DFT results

1. BuSH adsorbed on amorphous SiO2 with 4.1 F per nm², coverage 0.69 per nm², intact: rev-vdW-DF2//r2SCAN+rVV10 (remark: not checked against measurements; one small patch, and a learned potential made the glass; the surface is metastable, as it has a lower form) adsorption energy (negative if bound) -0.57 eV
2. CH4 adsorbed on H-terminated Si(111), with one H on each top Si atom, non-dissociative adsorption, θ = 0.87 nm⁻²: RPA@PBEsol//r2SCAN+rVV10 (remark: not checked against measurements) adsorption energy (negative if bound) -0.06 eV